Simulation summary

* GdBi2AuO6 in P2/m: r2SCAN Gd root mean square displacement (1D RMSD) at 0 K 0.033 Å, Bi root mean square displacement (1D RMSD) at 0 K 0.031 Å, Au root mean square displacement (1D RMSD) at 0 K 0.030 Å, O root mean square displacement (1D RMSD) at 0 K 0.058 Å
* MgSeO4 (magnesium selenate) in Cmcm: r2SCAN Mg root mean square displacement (1D RMSD) at 0 K 0.053 Å, Se root mean square displacement (1D RMSD) at 0 K 0.035 Å, O root mean square displacement (1D RMSD) at 0 K 0.058 Å
* CsBiO2 in C2/c: r2SCAN Cs root mean square displacement (1D RMSD) at 0 K 0.048 Å, Bi root mean square displacement (1D RMSD) at 0 K 0.038 Å, O root mean square displacement (1D RMSD) at 0 K 0.068 Å
* LaPdGe2 in Cmcm: r2SCAN La root mean square displacement (1D RMSD) at 0 K 0.036 Å, Pd root mean square displacement (1D RMSD) at 0 K 0.039 Å, Ge root mean square displacement (1D RMSD) at 0 K 0.044 Å
* double perovskite Sr2FeSbO6 in P21/c: r2SCAN+U Sr root mean square displacement (1D RMSD) at 0 K 0.041 Å, Fe root mean square displacement (1D RMSD) at 0 K 0.038 Å, Sb root mean square displacement (1D RMSD) at 0 K 0.027 Å, O root mean square displacement (1D RMSD) at 0 K 0.059 Å
* post-perovskite calcium metastannate: r2SCAN Ca root mean square displacement (1D RMSD) at 0 K 0.047 Å, Sn root mean square displacement (1D RMSD) at 0 K 0.030 Å, O root mean square displacement (1D RMSD) at 0 K 0.053 Å
* CuMg4O5 in C2/m: r2SCAN Cu root mean square displacement (1D RMSD) at 0 K 0.039 Å, Mg root mean square displacement (1D RMSD) at 0 K 0.048 Å, O root mean square displacement (1D RMSD) at 0 K 0.052 Å
* Sr3Al2P4 in C2/c: r2SCAN Sr root mean square displacement (1D RMSD) at 0 K 0.045 Å, Al root mean square displacement (1D RMSD) at 0 K 0.051 Å, P root mean square displacement (1D RMSD) at 0 K 0.051 Å
* Cs2LiLa(BO3)2 in Pbcm: r2SCAN Cs root mean square displacement (1D RMSD) at 0 K 0.047 Å, Li root mean square displacement (1D RMSD) at 0 K 0.080 Å, La root mean square displacement (1D RMSD) at 0 K 0.035 Å, B root mean square displacement (1D RMSD) at 0 K 0.056 Å, O root mean square displacement (1D RMSD) at 0 K 0.067 Å
* GaTaO4 in Pna21: r2SCAN Ga root mean square displacement (1D RMSD) at 0 K 0.037 Å, Ta root mean square displacement (1D RMSD) at 0 K 0.027 Å, O root mean square displacement (1D RMSD) at 0 K 0.052 Å
* MoP2 (molybdenum diphosphide) in Cmc21: r2SCAN Mo root mean square displacement (1D RMSD) at 0 K 0.029 Å, P root mean square displacement (1D RMSD) at 0 K 0.043 Å
* K2Li(NH2)3 in P42/m: r2SCAN K root mean square displacement (1D RMSD) at 0 K 0.067 Å, Li root mean square displacement (1D RMSD) at 0 K 0.091 Å, N root mean square displacement (1D RMSD) at 0 K 0.082 Å, H root mean square displacement (1D RMSD) at 0 K 0.174 Å